Crystal  Symmetry  Case  Method  Remark  Result
amorphous In-Ga oxide (In:Ga = 2:1)  -  O atom (bonded to 1 In and 2 Ga; 2.76 Å from the defect) at an O vacancy (charge +2; the missing O was bonded to 1 In and 2 Ga; nearest metals Ga at 2.1 Å, Ga at 2.2 Å, In at 2.3 Å, Ga at 3.2 Å and In at 3.5 Å)  HSE06 on r²SCAN geometries  such values missed their lab check; a learned potential made the glass  quadrupole coupling C_Q of ¹⁷O 6.36 MHz
WO3  P21/c  interstitial Ru  DFT-r2SCAN  -  distance from the Ru atom to its nearest neighbour, O (charge +6) 1.80 Å; distance from the Ru atom to its nearest neighbour, O (charge +5) 1.95 Å; distance from the Ru atom to its nearest neighbour, O (charge +4) 1.96 Å; distance from the Ru atom to its nearest neighbour, O (charge +3) 2.00 Å; distance from the Ru atom to its nearest neighbour, O (charge +2) 2.05 Å
AbC AcB-stacked antiparallel heterobilayer of MgCl$_2$ on SnS$_2$  -  stacking sequence read from the bottom up, capital letters denote anions, lattice-matched by strain  optB86b-vdW  not checked against measurements  interlayer spacing between the facing atomic planes 3.097 Å; electrostatic potential step (vacuum above minus below) 103.9 mV; interlayer shear mode of rigid layers 18.8 cm-1; interlayer breathing mode of rigid layers 38.2 cm-1
Mo(110)-(2×1)-O surface, 0.5 ML O in threefold hollows  -  band of the bend of OH bonded to three Mo (mixed with the Mo-O stretch of OH bonded to three Mo; the lower in wavenumber of 2 such; one mode per cell) at the reacting site after the step H2O → OH* + H* (H2O dissociates at a bond to H), computational cell 1.1 nm² in area  DFT-PBEsol  not checked against measurements; the product may have lower forms  infrared intensity (per cell, field normal to the surface) 4.9 km/mol
atomic H adlayer on Rh(100)  -  slab area 1.16 × 10⁻¹⁴ cm² per cell  rev-vdW-DF2  -  mean formation energy per adsorbate (0.9 per nm², against H2(g)) -0.52 eV; mean formation energy per adsorbate (2.6 per nm², against H2(g)) -0.52 eV; mean formation energy per adsorbate (5.2 per nm², against H2(g)) -0.52 eV; mean formation energy per adsorbate (7.7 per nm², against H2(g)) -0.51 eV; mean formation energy per adsorbate (10.3 per nm², against H2(g)) -0.50 eV; mean formation energy per adsorbate (13.8 per nm², against H2(g)) -0.50 eV
interstitial H at the coincidence interface of Si-terminated NiSi2(111) with N-terminated TiN(111)  -  one solute atom per 0.88 nm², matched at 7:12 surface cells, rotated by 10.9°, TiN strained by -2.8% and -2.8%  DFT-r2SCAN  not checked against measurements; an idealized interface, with no sites tried inside the TiN  segregation energy from an interstitial site in bulk NiSi2 (negative if bound) (most stable site) -1.77 eV
Cl on O's site in amorphous In-Ga-Zn oxide (In:Ga:Zn = 10:1:1)  -  Fermi level at the conduction band minimum, against ½Cl2 and ½O2  HISS  a learned potential made the glass; not checked against measurements; some sites trap no further electrons  standard deviation over sites of the formation energy (charge +1) 0.81 eV
monoclinic ZrO2  P21/c  Ge on Zr's site next to La on Zr's site, charge -1, atom: Ge with 6 O at 1.83 to 2.04 Å, part of the defect  r²SCAN ΔSCF  such values missed their lab check  core-level Ge 2p binding-energy shift (relative to Ge on Zr's site at charge 0) -0.25 eV; initial-state part of the Ge 2p shift (relative to Ge on Zr's site at charge 0) -0.27 eV; final-state (screening) part of the Ge 2p shift (relative to Ge on Zr's site at charge 0) 0.02 eV
ZnO (zinc(II) oxide)  -  defect pair of silver on the zinc site and sulfur on the oxygen site, charge 0, nearly C3v symmetry, local vibrational mode: the 2nd highest of 3, in a phonon gap  PBEsol at r²SCAN's lattice  its lab check passed, but had no case like this  harmonic wavenumber 339 cm-1
inward transport of atomic fluorine at the PtSi (011) facet terminated by silicon  -  b < a < c setting, least strongly bound atom of a 5.1 nm⁻² F adlayer (4/cell), the rest staying adsorbed, lowest-energy surface site → lowest-energy site ≤ 2.37 Å deep  r²SCAN+rVV10 + harmonic transition-state theory on rescaled rev-vdW-DF2 geometries and vibrations  not checked against measurements; the saddle leads to a state with a displaced host atom  log10 of the rate constant in s⁻¹ (200 °C) -43.0; log10 of the rate constant in s⁻¹ (300 °C) -33.4; log10 of the rate constant in s⁻¹ (400 °C) -26.7
monoclinic gallium(III) oxide  -  defect pair of indium on the gallium site and a vacant gallium site, charge -3, on the Ga site with 4 O at 1.84 to 1.87 Å, the Ga site with 4 O at 1.84 to 1.87 Å, the Ga site with 4 O at 1.84 to 1.87 Å and the Ga site with 6 O at 1.94 to 2.08 Å, atom: In with 6 O at 2.08 to 2.24 Å, part of the defect  PBEsol ΔSCF on r²SCAN geometries  such values missed their lab check, which had only other elements  core-level In 3d binding-energy shift (relative to In on Ga's site at charge 0) -0.65 eV
freestanding (100)-oriented tetragonal Hf$_{0.5}$Zr$_{0.5}$O$_2$ (P42/nmc) thin film with a thickness of 7 cation layers  -  Miller indices referred to a 3.6 × 3.6 × 5.2 Å cell, alternating Hf and Zr planes, clean surface  r²SCAN+rVV10  not checked against measurements; it may have no barrier to the lower form; only metastable  effective coordination number in cation layer 3 (counted from the surface, mean of both faces) 6.75; effective coordination number in cation layer 4 (counted from the surface, mean of both faces) 6.6
the reaction SiH2Cl2* → SiH2Cl* + Cl* on Si-terminated NiSi2(111) precovered with 15.6 Si per nm²  -  1.15 nm² cell  optB88-vdW//rev-vdW-DF2  the same calculation in rev-vdW-DF2 missed its lab check on clean surfaces' barriers  activation barrier from the adsorbed reactant 0.60 eV; energy of the transition state relative to the gas-phase reactant 0.21 eV; energy of the transition state less that on the clean surface, both relative to the gas 0.05 eV
InP (indium(III) phosphide)  -  defect pair of magnesium on the indium site and a vacant phosphorus site, charge +2, atom: In with 3 P at 2.49 to 2.50 Å, 3.1 Å from the defect  r²SCAN ΔSCF  such values missed their lab check, which had only other elements; one k-point can split like atoms by about 0.3 eV  core-level In 3d binding-energy shift (relative to the perfect crystal) 1.04 eV; initial-state part of the In 3d shift (relative to the perfect crystal) 1.10 eV; final-state (screening) part of the In 3d shift (relative to the perfect crystal) -0.06 eV
amorphous mixed oxide of indium, gallium and zinc in the atomic proportions 2:1:1  -  O atom (bonded to 3 In; 2.80 Å from the defect) at an O vacancy holding two H (charge +2; as one H on metal and a hydroxyl; the missing O was bonded to 1 In, 2 Ga and 1 Zn; nearest metals Ga at 1.7 Å, Zn at 2.0 Å, In at 2.2 Å, Ga at 2.9 Å and In at 3.8 Å)  DFT-r2SCAN  not checked against measurements; a learned potential made the glass; without the cell's charged background, about 0.2 eV higher per unit of positive charge; with the core hole its sign may differ  initial-state O 1s binding-energy shift (relative to its element's mean in the defect-free film) 0.17 eV; initial-state O 1s binding-energy shift (relative to the same atom without the defect) 0.27 eV
MoSSe (S-Mo-Se upward) sliding atop MoSSe (Se-Mo-S upward) from AbA BcB to AbA CaC stacking  -  out-of-plane pressure of 4 GPa, stacking labeled bottom to top, anions in uppercase  DFT (LDA)  the same calculation in r2SCAN+rVV10 missed its lab check  width of a shear domain wall (Frenkel-Kontorova model) 2.26 nm